First-principles data

Compound & Functional & Remark & Relative energy of substitutional Cr, referenced to the most stable Cr state there [eV] & Energy of the Cr_Ru–v_Ru pair above the most favourable Cr configuration there [eV] & Interstitial or interstitialcy Cr defect energy, with the most stable Cr state there as zero [eV] \\
\hline
grain-boundary diffusion of Cr along the (10-12)[1-210] symmetric tilt boundary of hcp Ru & r2SCAN & this method missed its lab check & 0.00 & 1.57 & 3.05 \\